Computed values

amorphous InGaZnO_x (In/Ga/Zn molar ratio 10/1/1), O atom (neighbours In at 2.07 Å (which has 5 O), In at 2.08 Å (5 O), In at 2.17 Å (6 O); 2.62 Å from the defect) at an O vacancy (charge 0; the missing O was bonded to 3 In and 1 Zn; nearest metals In at 2.1 Å, In at 2.1 Å, Zn at 2.6 Å, In at 2.9 Å and Zn at 3.7 Å)
functional: r²SCAN ΔSCF
remark: not checked against measurements; a learned potential made the glass
O 1s XPS binding energy shift vs. the mean over O atoms in the defect-free film: -0.12 eV

elementary step Rh(hfac)(CO)2* → Rh(hfac)(CO)* + CO* on B-precovered Rh(211) (11.2 B/nm²), 1.78 nm² cell, hfac: hexafluoroacetylacetonate
functional: optB88-vdW//rev-vdW-DF2
remark: the same calculation in rev-vdW-DF2 missed its lab check on clean surfaces' barriers
Ea from the adsorbed reactant: 0.12 eV
ETS − E(gas-phase reactant): -3.14 eV

gaseous Hf(iPr)(OMe)3, name: isopropyltrimethoxohafnium
functional: G0W0@ωB97X-D3(BJ)//ωB97X-D3(BJ)
remark: not checked against measurements
binding energy of occupied level 1, counted from the highest, with levels of like energy grouped: 8.3 eV
binding energy of occupied level 2, counted from the highest, with levels of like energy grouped: 10.2 eV
binding energy of occupied level 3, counted from the highest, with levels of like energy grouped: 10.6 eV
binding energy of occupied level 4, counted from the highest, with levels of like energy grouped: 11.0 eV
binding energy of occupied level 5, counted from the highest, with levels of like energy grouped: 11.6 eV
binding energy of occupied level 6, counted from the highest, with levels of like energy grouped: 11.6 eV

rutile SnO2 in P42/mnm, Cd dopant on a Sn site (CdSn), charge -1, spin 1/2, about C2h symmetry, nucleus: Cd with 6 O at 2.15 to 2.23 Å, part of the defect, 2.15 Å from the atom with the most spin
functional: hybrid DFT (HSE06)
remark: the isotropic part lacks core polarization
principal component of the ¹¹¹Cd A tensor smallest in absolute value: 306 MHz
cadmium-111 principal hyperfine constant of middle magnitude: 455 MHz
principal component of the ¹¹¹Cd A tensor largest in absolute value: 550 MHz

yttrium-doped zinc blende Zn0.67Mg0.33O, 12.5% of cation sites, with vacancy compensation on 6.25% of cation sites, cell and ions relaxed to zero stress, single Zn23Mg16Y6O48 SQS cell
functional: DFT-LDA
remark: not checked against measurements
a-axis lattice parameter: 4.536 angstrom

4H-SiC in P63mc, vanadium (V, which isn't a vacancy) on Si's site next to interstitial H, on the quasi-cubic site of Si, net spin 1 μB at charge -1 and 2 μB at charge -2
functional: DFT (r2SCAN)
remark: such energies were too low in their lab check
vertical photoionisation energy for electron release from charge state -2: 0.67 eV
Eem^vert (h⁺ capture, initial q = -2): 1.94 eV
vertical optical transition energy for hole ionization at q = -1: 2.56 eV

H interstitial near the o-HfO2(100)/a-SiO2 interface, 1.8 Å into the amorphous SiO2 from interface 1, bonded to 1 O at charge +1, bonded to 1 Si at charge -1, Fermi level at the VBM of orthorhombic HfO2, against H2 molecules
functional: HISS
remark: one site in one model; not checked against measurements
E_form(q = +1): -4.03 eV
E_form(q = -1): 4.71 eV

HfF4(100) with an extra HfF4 formula unit, reaction HfI* + F* + SiI4(g) → HfI2* + SiFI3(g) at the added Hf atom (originally bonded to 6 F), 1.52 nm² slab cell
functional: ωB97M-V//r²SCAN+rVV10
remark: not checked against measurements
energy change on ligand uptake: -0.18 eV

C in Fd-3m, nitrogen interstitial at the 30° Shockley partial, Burgers vector 1/6⟨112⟩, line along ⟨110⟩, glide plane (111), core structure: glide set, with its core atoms paired along the line, one defect per 10.1 Å of line
functional: HSE06 on r²SCAN geometries
remark: the same calculation in r2SCAN missed its lab check in Si
binding energy to the dislocation (positive = attractive) at a Fermi level 0.07 eV above the VBM: 4.88 eV
binding energy to the dislocation (positive = attractive) at a Fermi level 5.13 eV above the VBM: 5.24 eV

ZrAl in Cmcm, antisite disorder, long-range order parameter 0.00, where 1 is ordered and 0 random
functional: DFT (PBEsol)
remark: the lattice partly rebuilt itself on relaxing; a cell changed shape, which a film might not allow
typical Al–Al nearest-neighbor distance: 2.66 angstrom
typical shortest Al–Zr distance for each Al atom: 2.83 angstrom
typical Zr–Zr nearest-neighbor distance: 2.97 angstrom

a shorted capacitor of wurtzite Al0.86B0.14N (0001) between Ti(0001) electrodes, 8 cation planes thick, ordered alloy with zigzag chains of the rarer cation, hcp Ti strained to fit the film, single domain, at the interface that the polarization points toward
functional: r²SCAN+rVV10
remark: not checked against measurements; an electrode reconstructed; an interface reacted; the film reconstructed here
areal density of Al(film)–Ti(electrode) contacts: 32.3 per nm²
minimum Al(film)–Ti(electrode) interatomic distance d_min: 2.67 angstrom
average contact length d_avg from aluminum in the film to titanium in the electrode: 2.85 angstrom

InP in F-43m, recoiling P atom, bonded to 4 In, 144-atom cell at 0 K, kicked about 3° off [110], 33° from pointing at a bonded neighbour, on a line that passes 0.2 Å from the P atom 4.2 Å ahead, one trajectory after a recoil of 17.2 eV
functional: r²SCAN molecular dynamics
potential energy relative to the perfect crystal at 38.76 fs: 8.06 eV
potential energy relative to the perfect crystal at 57.2 fs: 9.58 eV
potential energy relative to the perfect crystal at 86.97 fs: 10.36 eV
potential energy relative to the perfect crystal at 131.93 fs: 11.83 eV
potential energy relative to the perfect crystal at 194.4 fs: 12.91 eV
potential energy relative to the perfect crystal at 293.54 fs: 11.89 eV